formula	system	functional	remark	stable net charge for a Fermi energy anywhere between the band edges of the MoS2 monolayer [e]
O dangling bond (backed by three Hf) with Cl in place of the O near the interface of amorphous HfO2 on monolayer MoS2	1.5 Å into the a-HfO2 from interface 2	HISS	one site in one model; shallow levels aren't counted	0.00